First-principles data

According to r²SCAN+rVV10, a gain peak (mostly the N-H stretch of weakly hydrogen-bonded NH bonded to two Si) in the infrared difference spectrum (after less before, reacting groups only, field normal to the surface, 20 cm-1 line width) of the step N-H* + N-Hf(NH2)3* → (N)2Hf(NH2)2* + NH3 (earlier: HfCl4 binds at N-H and loses Cl as HCl, then NH3 replaces the grafted group's Cl with NH2, releasing HCl (three times)) on β-Si3N4(0001) with surface densities of 6.0 nm⁻² for NH2 and 6.0 nm⁻² for NH (1.5 nm² supercell) (remark: not checked against measurements; the product may have lower forms) has an increase in IIR per cell, reported as one line of the same peak amplitude of 25 km/mol.
At the r²SCAN+rVV10 level, a gain peak (mostly the Si-H stretch of SiH bonded to Ge and two Si) in the infrared difference spectrum (after less before, reacting groups only, field normal to the surface, 20 cm-1 line width) of the step SiHCl3(g) → SiCl3* + H* (at the two atoms of one dimer (bare Si and bare Ge)) on clean Si(001)-2×1 (2.4 nm² cell) (remark: not checked against measurements; the product may have lower forms) shows an increase in IIR per cell, reported as one line of the same peak amplitude of 7.9 km/mol.